First-principles data

Within WC, Rh5Fe (space group P4/mmm) (at 15 GPa) (remark: not the ground state) is found to have a N(E) within ~0.2 eV of EF of 1.210 states/eV per atom, a degree of spin polarisation around EF of 5.46 %, a largest local spin magnetic moment μ_spin of 1.992 μ_B, a magnetocrystalline anisotropy K per atom (K > 0 for an easy axis) of -0.040 meV per atom, a K_MCA (> 0 for an easy axis) of -0.515 MJ/m³ and an orbital magnetic moment of the most magnetic element of 0.061 μ_B.